{"formula": "Sr4Cr3O10", "sg": "I4/mmm", "xc": "GGA-PBEsol", "remark": "not the ground state", "density of states within about 0.4 eV of the Fermi level [states/eV per atom]": 0.469, "spin polarisation near the Fermi level [%]": 85.85, "largest spin moment on one atom [μB]": 1.820}
{"formula": "Mn5Pt4Au", "sg": "P4/mmm", "case": "AFM stacking of FM (100) layers", "xc": "HSE", "density of states within about 0.4 eV of the Fermi level [states/eV per atom]": 0.239, "largest spin moment on one atom [μB]": 4.361}
{"formula": "La4IrO7", "sg": "C2/m", "case": "under uniaxial strain of -4.5% in the [010] direction", "xc": "GGA-PBEsol", "density of states within about 0.4 eV of the Fermi level [states/eV per atom]": 0.114, "energy relative to the unstrained cell [meV/atom]": 26.99, "uniaxial stress, positive in tension [GPa]": -13.00}
{"formula": "Ba2Mg4Cu2ZnCd", "sg": "P4mm", "xc": "r²SCAN+rVV10", "remark": "doubtful", "density of states within about 0.4 eV of the Fermi level [states/eV per atom]": 0.580}
{"formula": "Ni8AuAgSn2", "sg": "P3m1", "xc": "r²SCAN", "density of states within about 0.4 eV of the Fermi level [states/eV per atom]": 0.962}
{"formula": "AgCu2PTe4", "sg": "Ama2", "xc": "r²SCAN", "density of states within about 0.4 eV of the Fermi level [states/eV per atom]": 0.460, "energy relative to the I-42m order [meV/atom]": 72.43}
{"formula": "La3Ni2Sn7", "sg": "Cmmm", "xc": "r²SCAN", "density of states within about 0.4 eV of the Fermi level [states/eV per atom]": 0.377}
{"formula": "CuAu3Ag2In4Sn2", "sg": "C2", "xc": "r²SCAN", "remark": "doubtful: a label or description may not fit the structure that was computed", "density of states within about 0.4 eV of the Fermi level [states/eV per atom]": 0.391, "energy relative to the Fmm2 order [meV/atom]": 1.271}
{"formula": "WReS2Te2", "sg": "Cm", "case": "external pressure of 4 GPa", "xc": "r²SCAN+D3(BJ)", "density of states within about 0.4 eV of the Fermi level [states/eV per atom]": 0.184}
{"formula": "VSeTe", "sg": "P-3m1", "case": "using the MoSeTe cell parameters", "xc": "HSE06+D3(BJ)", "density of states within about 0.4 eV of the Fermi level [states/eV per atom]": 0.147, "spin polarisation near the Fermi level [%]": -26.08, "largest spin moment on one atom [μB]": 1.380}
{"formula": "HfSn2NbS8", "sg": "C2/m", "xc": "GGA-PBEsol", "density of states within about 0.4 eV of the Fermi level [states/eV per atom]": 0.291}
{"formula": "YSiGe", "sg": "P63/mmc", "xc": "HSE", "density of states within about 0.4 eV of the Fermi level [states/eV per atom]": 0.463}
{"formula": "Hf5TiRh8In2", "sg": "P2/m", "xc": "HSE", "density of states within about 0.4 eV of the Fermi level [states/eV per atom]": 0.492}
{"formula": "Ge7Si4C3", "sg": "R3m", "case": "+2.4% (0001) biaxial strain", "xc": "GFN1-xTB (tight binding)", "density of states within about 0.4 eV of the Fermi level [states/eV per atom]": 0.124}
{"formula": "La4Zn4Al3In", "sg": "Pm", "case": "under uniaxial strain of -0.75% in the [100] direction", "xc": "r²SCAN", "density of states within about 0.4 eV of the Fermi level [states/eV per atom]": 0.523, "energy relative to the unstrained cell [meV/atom]": 0.341, "uniaxial stress, positive in tension [GPa]": -0.646}
{"formula": "Zr4C2NO", "sg": "Imma", "xc": "r²SCAN", "density of states within about 0.4 eV of the Fermi level [states/eV per atom]": 0.261, "energy relative to the Cmmm order [meV/atom]": -20.28}
{"formula": "Zr4In2AlGa", "sg": "Cmmm", "case": "under biaxial strain of +2% in the (001) plane, other dimensions fixed", "xc": "r²SCAN+D3(BJ)", "density of states within about 0.4 eV of the Fermi level [states/eV per atom]": 0.616, "energy relative to the unstrained cell [meV/atom]": 12.86, "mean in-plane stress, positive in tension [GPa]": 4.803}
{"formula": "Hf3SnSe7Te", "sg": "P3m1", "case": "+0.8% (0001) biaxial strain", "xc": "HSE", "remark": "doubtful: the average over energy may be far from the value at the Fermi level itself, and can even change the other way", "density of states within about 0.4 eV of the Fermi level [states/eV per atom]": 0.091}
{"formula": "MgPt2Si2", "sg": "Cmcm", "xc": "r²SCAN-L", "density of states within about 0.4 eV of the Fermi level [states/eV per atom]": 0.260}
{"formula": "Y3Ni4Pb4", "sg": "Immm", "case": "using the Y3Ni4Ge4 cell parameters", "xc": "HSE", "density of states within about 0.4 eV of the Fermi level [states/eV per atom]": 0.355}
{"formula": "Hf2Zr2Pt3Au", "sg": "P1", "xc": "r²SCAN", "density of states within about 0.4 eV of the Fermi level [states/eV per atom]": 0.763, "energy relative to the I4mm order [meV/atom]": -12.44}
{"formula": "Ir2NiCuAl2", "sg": "P4mm", "case": "-1.2% uniaxial strain along [110]", "xc": "LDA", "density of states within about 0.4 eV of the Fermi level [states/eV per atom]": 0.540}
{"formula": "VTi5C6", "sg": "C2/m", "case": "-0.75% (100) biaxial strain", "xc": "r²SCAN", "density of states within about 0.4 eV of the Fermi level [states/eV per atom]": 0.236, "energy relative to the unstrained cell [meV/atom]": 2.275, "mean in-plane stress, positive in tension [GPa]": -4.678}
{"formula": "RhIn3", "sg": "P42/mnm", "case": "external pressure of 6 GPa", "xc": "r²SCAN", "density of states within about 0.4 eV of the Fermi level [states/eV per atom]": 0.253}
{"formula": "Ge6Si5C5", "sg": "Cm", "case": "external pressure of 4 GPa", "xc": "WC", "density of states within about 0.4 eV of the Fermi level [states/eV per atom]": 0.220}
{"formula": "Hg2SnSiAs4", "sg": "Fmm2", "xc": "r²SCAN", "density of states within about 0.4 eV of the Fermi level [states/eV per atom]": 0.129}
{"formula": "HfZr2MoN4", "sg": "C2", "xc": "GGA-PBEsol", "density of states within about 0.4 eV of the Fermi level [states/eV per atom]": 0.361}
{"formula": "Ti6PdSn", "sg": "P3", "xc": "optB88-vdW", "density of states within about 0.4 eV of the Fermi level [states/eV per atom]": 1.202}
{"formula": "WCr2PtN", "sg": "P4/mmm", "xc": "r²SCAN+SOC", "density of states within about 0.4 eV of the Fermi level [states/eV per atom]": 0.733, "largest spin moment on one atom [μB]": 2.466, "largest orbital moment on one atom, in size [μB]": 0.010}
{"formula": "Ru2Pd8Ga", "sg": "C2/m", "xc": "vdW-DF", "density of states within about 0.4 eV of the Fermi level [states/eV per atom]": 1.099}
{"formula": "Pd4In3Sn3", "sg": "P2/c", "xc": "GGA-PBEsol", "density of states within about 0.4 eV of the Fermi level [states/eV per atom]": 0.389}
{"formula": "Sc5Ge3", "sg": "P63/mcm", "case": "+3% (0001) biaxial strain", "xc": "r²SCAN+SOC", "remark": "doubtful: the average over energy may be far from the value at the Fermi level itself, and can even change the other way", "density of states within about 0.4 eV of the Fermi level [states/eV per atom]": 0.651}